Computed values

According to DFT-HSE06, La$_3$AgGeTe$_7$ in P6$_3$ has a computed minimum direct energy gap of 1.19 eV, a computed electronic band gap E$_g$ with SOC included of 0.81 eV and a computed min. direct gap (incl. SOC) of 0.95 eV.

According to r²SCAN+rVV10, C$_{11}$H$_{13}$NO$_4$ in P-1 has a computed minimum direct energy gap of 3.26 eV.

At the DFT-HSE06 level, Na$_3$AsSe$_4$ in I-43m shows a computed minimum direct energy gap of 1.43 eV and a computed electronic band gap E$_g$ with SOC included of 1.38 eV.

According to r²SCAN+U, K$_2$TlNp$_2$O$_7$ in P-1 has a computed minimum direct energy gap of 1.85 eV and a computed electronic band gap E$_g$ with SOC included of 1.46 eV.

At the DFT-HSE06 level, BaAsSe$_2$ in C2 shows a computed minimum direct energy gap of 1.99 eV and a computed electronic band gap E$_g$ with SOC included of 1.90 eV.

At the DFT-HSE06 level, C$_{15}$H$_{12}$ClN$_3$O$_4$ in Cc shows a computed minimum direct energy gap of 2.89 eV and a computed electronic band gap E$_g$ with SOC included of 2.87 eV.

At the DFT-HSE06 level, ScSbO$_3$ in R3m shows a computed minimum direct energy gap of 4.75 eV, a computed electronic band gap E$_g$ with SOC included of 4.66 eV and a computed min. direct gap (incl. SOC) of 4.73 eV.

At the DFT-HSE06 level, Cs$_2$PbICl$_3$ in I4mm shows a computed minimum direct energy gap of 3.26 eV, a computed electronic band gap E$_g$ with SOC included of 2.35 eV and a computed min. direct gap (incl. SOC) of 2.35 eV.

According to DFT-HSE06, ZnMnAl4Se8 in P-4 has a computed minimum direct energy gap of 3.32 eV.

According to DFT-r2SCAN, BaSrCaWO6 in Cm has a computed minimum direct energy gap of 3.48 eV and a computed electronic band gap E$_g$ with SOC included of 3.45 eV.

At the DFT-HSE06 level, C$_8$H$_4$Cu$_3$N$_7$ in C2/c shows a computed minimum direct energy gap of 3.10 eV and a computed electronic band gap E$_g$ with SOC included of 3.06 eV.

According to DFT-HSE06, Rb$_4$N$_2$Cl$_3$ in C2/c has a computed minimum direct energy gap of 1.87 eV.

At the DFT-r2SCAN level, Cs$_2$SrP$_2$O$_6$ in R-3m shows a computed minimum direct energy gap of 6.11 eV.

At the DFT-HSE06 level, Ag$_8$SnTe$_6$ in Pmn2$_1$ shows a computed minimum direct energy gap of 0.77 eV, a computed electronic band gap E$_g$ with SOC included of 0.65 eV and a computed min. direct gap (incl. SOC) of 0.65 eV.

At the DFT-HSE06 level, K$_2$YBiTe$_4$ in P2/m shows a computed minimum direct energy gap of 2.26 eV, a computed electronic band gap E$_g$ with SOC included of 1.51 eV and a computed min. direct gap (incl. SOC) of 1.51 eV.

At the DFT-HSE06 level, Sr$_2$ScO$_3$Br in P4/nmm shows a computed minimum direct energy gap of 5.77 eV and a computed electronic band gap E$_g$ with SOC included of 5.54 eV.